Relaxed structures from a DFT study of Sn on Ga's site at the As core of the 30° Shockley partial in GaAs (F-43m)

They can include metastable forms and reference structures, such as a clean host or a free molecule. Learned potentials proposed many of the starting structures, and made any amorphous part.

The defect in the dipole's cell (As288Ga287Sn), relaxed in r2SCAN:
576
Lattice="21.4436 -19.6645 0.9696 20.3312 19.6645 -0.8532 0 0 16.0337" pbc="T T T"
As 12.496 9.405 -0.358
Ga 28.728 10.225 -0.287
As 17.2 6.132 -0.186
As 24.156 6.123 -0.154
Ga 19.519 6.941 -0.153
Ga 26.462 6.937 -0.206
As 19.491 9.395 -0.165
As 26.431 9.388 -0.211
Ga 14.829 10.213 -0.233
Ga 21.807 10.206 -0.158
As 14.852 12.675 -0.205
Ga 17.267 3.68 -0.123
Ga 24.223 3.671 -0.1
As 21.806 12.661 -0.121
Ga 17.182 13.485 -0.133
Ga 24.118 13.474 -0.148
As 24.138 15.928 -0.066
As 17.241 15.942 -0.044
Ga 19.567 16.774 -0.018
As 12.992 -0.463 0.082
Ga 26.861 -2.86 0.236
Ga 13 -2.928 0.253
As 29.296 -6.936 0.405
Ga 10.743 -6.331 0.435
As 10.771 -3.926 0.421
As 31.642 -3.585 0.396
Ga 31.624 -6.067 0.497
As 8.397 -7.007 0.597
Ga 6.11 -2.921 0.732
Ga 33.996 -2.807 0.862
As 6.167 -0.455 0.956
Ga 3.922 0.431 1.007
As 41.186 -0.425 1.107
Ga 38.907 0.416 1.167
As 4.221 2.877 1.232
As 34.16 -0.365 1.286
Ga 6.584 3.666 1.299
As 6.648 6.13 1.401
Ga 34.489 3.749 1.508
As 34.53 6.19 1.538
Ga 8.994 6.928 1.566
Ga 11.331 10.254 1.619
As 9.725 -0.718 1.713
As 11.44 2.807 1.695
As 32.191 2.994 1.678
As 13.696 6.13 1.722
Ga 29.912 6.994 1.671
As 29.898 9.43 1.69
Ga 13.76 3.671 1.798
As 27.625 6.133 1.79
Ga 16.023 6.945 1.804
As 16.002 9.402 1.784
As 22.966 9.391 1.842
Ga 18.326 10.211 1.837
Ga 25.277 10.204 1.803
As 25.27 12.654 1.838
As 18.445 2.858 1.903
As 25.384 2.855 1.91
Ga 20.753 3.673 1.916
Ga 27.681 3.678 1.851
As 20.687 6.126 1.859
Ga 22.998 6.938 1.851
As 18.336 12.668 1.874
Ga 20.655 13.483 1.893
As 23.221 -0.421 2.046
As 30.041 -0.409 1.955
Ga 11.86 0.399 2.045
Ga 18.61 0.408 2.043
Ga 25.521 0.402 2.009
As 20.694 15.94 1.979
Ga 23.007 16.769 1.96
As 16.329 -0.42 2.063
As 18.724 -16.786 2.215
Ga 21.038 -15.954 2.186
As 21.047 -3.685 2.184
Ga 16.43 -2.874 2.188
Ga 23.359 -2.872 2.189
As 21.107 -13.499 2.26
Ga 16.501 -12.668 2.313
Ga 23.429 -12.681 2.274
As 16.506 -10.219 2.331
As 23.453 -10.226 2.296
Ga 18.815 -9.405 2.29
Ga 25.78 -9.419 2.349
As 18.794 -6.953 2.266
As 25.771 -6.96 2.312
Ga 14.174 -6.172 2.323
Ga 21.105 -6.139 2.255
As 14.145 -3.72 2.262
As 28.052 -3.68 2.285
Ga 30.371 -2.822 2.322
Ga 11.893 -9.472 2.442
As 11.891 -7.044 2.444
Ga 28.095 -6.136 2.382
Ga 9.6 -3.101 2.389
Ga 32.167 0.655 2.382
As 30.452 -10.259 2.49
As 32.792 -6.934 2.537
Ga 7.245 -6.195 2.626
As 7.257 -3.746 2.696
Ga 35.133 -6.15 2.758
As 35.185 -3.692 2.846
Ga 37.539 -2.89 2.94
As 2.774 -0.428 2.975
Ga 0.505 0.424 3.035
Sn 7.661 0.286 3.106
As 37.778 -0.437 3.158
Ga 35.498 0.367 3.257
As 7.838 2.915 3.341
As 35.615 2.856 3.465
As 10.181 6.091 3.602
Ga 33.383 6.994 3.564
Ga 10.246 3.613 3.657
Ga 31.086 3.85 3.692
As 31.054 6.263 3.681
Ga 12.509 6.944 3.702
As 12.501 9.415 3.651
Ga 28.741 10.224 3.715
As 14.95 2.856 3.842
As 28.843 2.862 3.843
As 17.199 6.131 3.824
Ga 26.468 6.949 3.8
As 19.491 9.393 3.843
As 26.436 9.398 3.797
Ga 14.832 10.224 3.777
Ga 21.807 10.205 3.85
As 14.847 12.687 3.807
As 21.92 2.854 3.933
Ga 17.265 3.677 3.888
Ga 24.222 3.671 3.909
As 24.162 6.125 3.854
Ga 19.518 6.939 3.856
As 21.807 12.659 3.885
Ga 17.178 13.489 3.882
Ga 24.119 13.471 3.858
As 24.14 15.923 3.933
Ga 15.149 0.408 4.037
Ga 22.06 0.401 4.041
Ga 28.913 0.381 3.98
As 17.229 15.946 3.978
Ga 19.555 16.777 4.001
As 12.876 -0.441 4.109
As 19.765 -0.415 4.061
As 26.629 -0.422 4.057
As 22.179 -16.782 4.186
Ga 17.575 -15.961 4.236
Ga 24.513 -15.948 4.207
As 17.58 -3.687 4.204
As 24.533 -3.693 4.219
Ga 12.972 -2.899 4.247
Ga 19.881 -2.868 4.177
As 17.642 -13.503 4.303
As 24.587 -13.495 4.282
Ga 19.952 -12.682 4.272
As 19.969 -10.225 4.294
Ga 15.352 -9.408 4.346
Ga 22.286 -9.411 4.296
As 15.331 -6.961 4.329
As 22.27 -6.956 4.271
Ga 17.634 -6.139 4.27
Ga 24.59 -6.147 4.299
Ga 26.85 -2.867 4.254
Ga 26.928 -12.705 4.366
As 13.052 -10.236 4.438
As 26.958 -10.237 4.367
As 29.3 -6.937 4.412
Ga 10.72 -6.218 4.438
As 10.709 -3.783 4.425
As 31.657 -3.585 4.401
Ga 29.29 -9.412 4.469
Ga 31.629 -6.068 4.503
As 8.403 -6.998 4.602
Ga 6.113 -2.927 4.752
Ga 34.035 -2.847 4.857
Ga 32.25 0.65 4.866
Ga 3.912 0.433 4.979
As 6.139 -0.479 5.097
As 41.14 -0.422 5.147
Ga 38.854 0.415 5.215
As 4.235 2.874 5.229
As 34.372 -0.433 5.285
Ga 6.61 3.642 5.372
As 6.655 6.116 5.407
Ga 34.51 3.754 5.487
As 34.539 6.194 5.546
As 32.228 2.975 5.642
Ga 8.998 6.922 5.577
Ga 11.331 10.255 5.629
As 9.403 -0.542 5.698
As 11.435 2.802 5.723
As 13.694 6.13 5.733
Ga 29.907 7.012 5.711
As 29.895 9.448 5.714
Ga 13.746 3.668 5.813
Ga 27.674 3.686 5.83
As 27.621 6.142 5.799
Ga 16.02 6.944 5.813
As 16.004 9.402 5.791
As 22.966 9.391 5.849
Ga 18.328 10.21 5.845
Ga 25.276 10.207 5.812
As 25.27 12.657 5.845
As 30.24 -0.353 5.95
As 18.441 2.859 5.915
As 25.378 2.857 5.92
Ga 20.751 3.671 5.926
As 20.686 6.125 5.868
Ga 22.998 6.938 5.858
As 18.342 12.666 5.88
Ga 20.66 13.485 5.9
Ga 18.588 0.408 6.045
Ga 25.484 0.402 6.047
As 20.707 15.941 5.983
Ga 23.021 16.775 5.964
As 16.297 -0.414 6.063
As 23.195 -0.423 6.073
Ga 11.616 0.35 6.062
As 18.713 -16.787 6.228
Ga 21.03 -15.955 6.2
As 21.042 -3.686 6.199
Ga 16.406 -2.867 6.195
Ga 23.353 -2.874 6.203
As 21.105 -13.499 6.27
Ga 16.507 -12.663 6.321
Ga 23.427 -12.679 6.287
As 16.508 -10.214 6.344
As 23.456 -10.222 6.305
Ga 18.816 -9.402 6.302
As 18.791 -6.95 6.281
As 25.78 -6.953 6.318
Ga 14.161 -6.146 6.331
Ga 21.102 -6.139 6.267
As 14.115 -3.695 6.266
As 28.076 -3.661 6.29
Ga 30.401 -2.785 6.321
Ga 11.881 -9.431 6.447
Ga 25.784 -9.413 6.355
As 11.868 -6.993 6.439
Ga 28.108 -6.124 6.388
Ga 9.522 -2.878 6.401
As 30.454 -10.263 6.498
As 32.79 -6.933 6.549
Ga 7.245 -6.189 6.63
As 7.253 -3.754 6.709
Ga 35.129 -6.149 6.779
As 35.172 -3.689 6.883
Ga 37.521 -2.879 6.962
As 2.803 -0.422 6.977
Ga 0.534 0.423 7.037
Ga 7.611 0.335 7.093
As 37.698 -0.418 7.215
Ga 35.403 0.443 7.344
As 7.812 2.805 7.371
As 35.599 2.901 7.485
As 10.173 6.08 7.614
Ga 33.376 6.997 7.568
Ga 10.181 3.595 7.652
Ga 31.088 3.732 7.678
As 31.074 6.183 7.678
Ga 12.498 6.937 7.71
As 12.499 9.411 7.659
Ga 28.732 10.247 7.726
As 28.816 2.886 7.841
As 17.197 6.131 7.833
Ga 26.463 6.947 7.811
As 26.435 9.4 7.806
Ga 14.832 10.217 7.785
As 14.855 12.678 7.814
Ga 29 0.441 7.913
As 14.94 2.856 7.851
As 21.917 2.853 7.944
Ga 17.254 3.676 7.897
Ga 24.222 3.674 7.919
As 24.157 6.127 7.864
Ga 19.516 6.94 7.865
As 19.492 9.396 7.853
Ga 21.809 10.21 7.858
As 21.813 12.666 7.894
Ga 17.186 13.487 7.887
Ga 24.125 13.488 7.864
As 24.158 15.941 7.943
As 26.701 -0.41 8.032
Ga 15.096 0.403 8.033
As 17.246 15.943 7.976
Ga 19.575 16.775 8.006
As 12.814 -0.423 8.098
As 19.729 -0.415 8.075
Ga 22.029 0.4 8.059
As 22.187 -16.782 8.189
Ga 24.523 -15.955 8.209
As 17.559 -3.682 8.214
As 24.544 -3.687 8.224
Ga 19.864 -2.868 8.187
Ga 17.577 -15.957 8.252
As 17.643 -13.5 8.313
As 24.593 -13.5 8.287
Ga 19.954 -12.681 8.282
As 19.974 -10.225 8.301
Ga 22.291 -9.409 8.305
As 15.314 -6.951 8.337
As 22.276 -6.954 8.277
Ga 17.62 -6.135 8.28
Ga 24.597 -6.143 8.304
Ga 12.93 -2.872 8.256
Ga 26.863 -2.859 8.254
Ga 26.932 -12.701 8.366
As 13.035 -10.22 8.443
As 26.958 -10.235 8.371
Ga 15.341 -9.403 8.354
As 29.297 -6.938 8.421
Ga 10.7 -6.158 8.435
As 10.657 -3.723 8.41
As 31.643 -3.586 8.413
Ga 29.29 -9.412 8.475
Ga 31.625 -6.068 8.515
As 8.398 -6.983 8.61
Ga 6.131 -2.881 8.748
Ga 33.997 -2.809 8.881
As 6.239 -0.426 8.979
Ga 3.979 0.422 8.981
As 41.192 -0.426 9.151
Ga 38.912 0.414 9.199
As 4.237 2.876 9.236
As 34.161 -0.367 9.306
Ga 6.606 3.663 9.336
As 6.65 6.13 9.411
Ga 34.491 3.747 9.525
As 34.532 6.188 9.552
Ga 8.993 6.927 9.581
Ga 11.332 10.254 9.637
As 11.419 2.8 9.72
As 32.192 2.995 9.694
As 13.69 6.128 9.741
Ga 29.913 7.006 9.687
As 29.895 9.445 9.705
As 9.423 -0.543 9.803
Ga 13.727 3.667 9.817
As 27.627 6.14 9.806
Ga 16.016 6.943 9.822
As 16.003 9.402 9.802
Ga 25.274 10.209 9.819
As 18.431 2.856 9.923
As 25.386 2.857 9.926
Ga 20.744 3.668 9.934
Ga 27.683 3.683 9.867
As 20.682 6.123 9.877
Ga 22.994 6.937 9.868
As 22.965 9.391 9.858
Ga 18.328 10.213 9.854
As 18.343 12.672 9.892
As 25.268 12.659 9.852
Ga 20.664 13.49 9.909
As 30.043 -0.409 9.97
Ga 25.523 0.403 10.024
As 20.717 15.947 9.997
Ga 23.037 16.781 9.975
As 16.237 -0.411 10.08
As 23.224 -0.421 10.059
Ga 11.606 0.354 10.101
Ga 18.544 0.404 10.059
As 18.728 -16.787 10.234
Ga 21.042 -15.956 10.205
As 21.046 -3.686 10.198
Ga 16.382 -2.862 10.206
Ga 23.358 -2.873 10.205
As 21.111 -13.501 10.277
Ga 16.503 -12.667 10.329
Ga 23.433 -12.684 10.293
As 16.508 -10.217 10.344
As 23.456 -10.228 10.313
Ga 18.816 -9.404 10.306
As 18.794 -6.952 10.28
As 25.773 -6.96 10.327
Ga 14.144 -6.134 10.341
Ga 21.105 -6.139 10.271
As 14.084 -3.683 10.274
As 28.054 -3.681 10.301
Ga 30.373 -2.822 10.339
Ga 25.782 -9.418 10.361
Ga 28.097 -6.137 10.398
Ga 9.521 -2.852 10.442
Ga 32.167 0.655 10.398
As 30.455 -10.259 10.507
Ga 11.868 -9.398 10.454
As 11.839 -6.946 10.451
As 32.794 -6.933 10.555
Ga 7.24 -6.183 10.636
As 7.257 -3.749 10.706
Ga 35.134 -6.15 10.776
As 35.188 -3.691 10.865
Ga 37.542 -2.892 10.959
As 2.857 -0.417 10.995
Ga 7.569 0.384 10.999
Ga 0.567 0.419 11.061
As 37.779 -0.438 11.183
Ga 35.499 0.366 11.277
As 7.784 2.834 11.355
As 35.618 2.854 11.481
Ga 10.158 3.592 11.636
As 10.168 6.078 11.622
Ga 33.379 7.003 11.565
Ga 31.087 3.852 11.707
As 31.053 6.266 11.694
Ga 12.494 6.933 11.718
As 12.498 9.408 11.669
Ga 28.74 10.228 11.733
As 17.192 6.125 11.841
Ga 26.467 6.95 11.816
As 26.435 9.401 11.812
Ga 14.829 10.221 11.794
As 14.849 12.685 11.824
As 14.928 2.849 11.857
As 21.919 2.852 11.947
As 28.845 2.863 11.858
Ga 17.249 3.669 11.908
Ga 24.221 3.67 11.924
As 24.162 6.125 11.869
Ga 19.512 6.937 11.874
As 19.491 9.394 11.86
Ga 21.808 10.21 11.866
As 21.817 12.667 11.903
Ga 17.181 13.489 11.898
Ga 24.131 13.487 11.874
Ga 22.054 0.4 12.046
Ga 28.915 0.381 11.994
As 17.237 15.946 11.995
As 24.173 15.945 11.956
Ga 19.567 16.777 12.015
As 19.757 -0.417 12.054
As 26.631 -0.423 12.07
Ga 15.056 0.399 12.081
As 22.191 -16.783 12.2
Ga 24.525 -15.958 12.213
As 17.569 -3.687 12.205
As 24.536 -3.694 12.233
Ga 19.872 -2.869 12.186
As 12.747 -0.436 12.168
Ga 17.579 -15.963 12.253
As 17.645 -13.505 12.317
As 24.594 -13.501 12.298
Ga 19.956 -12.684 12.287
As 19.972 -10.227 12.308
Ga 22.289 -9.412 12.312
As 15.324 -6.956 12.328
As 22.272 -6.958 12.285
Ga 17.628 -6.138 12.28
Ga 24.592 -6.148 12.314
Ga 12.93 -2.88 12.291
Ga 26.852 -2.868 12.269
Ga 26.929 -12.693 12.369
As 13.046 -10.224 12.425
As 26.957 -10.229 12.38
Ga 15.349 -9.404 12.354
As 29.301 -6.935 12.429
As 31.657 -3.584 12.418
Ga 29.291 -9.41 12.484
Ga 10.679 -6.136 12.477
Ga 31.63 -6.068 12.52
As 10.632 -3.675 12.473
As 8.391 -6.994 12.617
Ga 6.16 -2.905 12.752
Ga 34.035 -2.847 12.874
Ga 32.247 0.652 12.882
As 6.346 -0.442 12.958
Ga 4.055 0.418 13.002
As 41.165 -0.422 13.158
Ga 38.873 0.415 13.229
As 4.245 2.877 13.245
As 34.367 -0.433 13.301
Ga 6.598 3.686 13.329
As 6.649 6.144 13.418
Ga 34.51 3.755 13.497
As 34.537 6.194 13.549
Ga 8.993 6.93 13.587
Ga 11.33 10.256 13.645
As 11.386 2.785 13.732
As 32.228 2.976 13.657
Ga 29.906 7.007 13.727
As 29.894 9.442 13.728
Ga 13.724 3.645 13.827
Ga 27.674 3.684 13.845
As 13.68 6.112 13.751
As 27.62 6.139 13.814
Ga 16.01 6.934 13.829
As 15.999 9.394 13.807
Ga 25.273 10.198 13.829
As 18.443 2.856 13.926
As 25.379 2.855 13.934
Ga 20.752 3.67 13.941
As 20.685 6.123 13.883
Ga 22.997 6.935 13.873
As 22.963 9.387 13.866
Ga 18.325 10.206 13.861
As 25.26 12.647 13.867
As 18.342 12.664 13.897
Ga 20.663 13.485 13.915
As 16.321 -0.424 14.048
As 30.239 -0.352 13.967
Ga 18.606 0.405 14.043
As 20.714 15.942 14
Ga 23.031 16.778 13.978
As 23.197 -0.424 14.078
Ga 25.485 0.401 14.058
As 18.72 -16.786 14.245
Ga 21.038 -15.957 14.213
As 21.043 -3.688 14.205
Ga 16.416 -2.876 14.205
Ga 23.354 -2.875 14.214
Ga 11.642 0.372 14.229
As 21.108 -13.501 14.286
Ga 16.507 -12.664 14.331
Ga 23.431 -12.682 14.3
As 23.457 -10.224 14.321
Ga 18.816 -9.404 14.313
As 18.792 -6.952 14.287
As 25.78 -6.952 14.336
Ga 14.167 -6.165 14.341
Ga 21.103 -6.14 14.279
As 14.126 -3.715 14.267
As 28.076 -3.661 14.306
Ga 30.4 -2.785 14.337
As 16.508 -10.216 14.35
Ga 11.884 -9.453 14.442
Ga 25.784 -9.413 14.372
As 11.875 -7.018 14.42
Ga 28.107 -6.123 14.405
As 30.454 -10.258 14.516
As 32.79 -6.932 14.565
Ga 7.235 -6.218 14.648
Ga 9.535 -3.03 14.592
As 7.23 -3.781 14.736
Ga 35.129 -6.149 14.794
As 35.172 -3.689 14.898
Ga 37.521 -2.878 14.974
As 2.857 -0.419 14.977
Ga 0.573 0.42 15.04
Ga 7.354 0.41 15.051
As 9.546 -0.638 15.229
As 37.696 -0.417 15.221
Ga 35.402 0.447 15.355
As 7.767 2.837 15.35
As 35.597 2.905 15.499
As 10.161 6.077 15.631
Ga 33.38 6.981 15.576
Ga 10.162 3.594 15.661
Ga 31.086 3.728 15.694
As 31.073 6.178 15.694
Ga 12.494 6.93 15.727
Ga 28.997 0.439 15.93
As 14.956 2.851 15.861
As 28.814 2.883 15.857
As 26.697 -0.411 16.048
As 21.92 2.851 15.957
As 19.75 -0.418 16.077
Ga 15.235 0.409 16.053
Ga 22.043 0.398 16.068
As 22.191 -16.783 16.207
Ga 24.523 -15.957 16.219
As 17.577 -3.691 16.219
As 24.542 -3.687 16.24
Ga 19.877 -2.87 16.198
Ga 17.577 -15.955 16.265
As 17.641 -13.498 16.327
As 24.592 -13.501 16.305
Ga 19.953 -12.68 16.296
As 19.972 -10.224 16.316
Ga 22.289 -9.409 16.32
As 15.327 -6.97 16.343
As 22.274 -6.953 16.293
Ga 17.63 -6.144 16.291
Ga 24.596 -6.143 16.322
Ga 26.928 -12.697 16.382
As 13.042 -10.242 16.441
As 26.956 -10.232 16.392
Ga 15.347 -9.419 16.365
Ga 29.288 -9.41 16.492
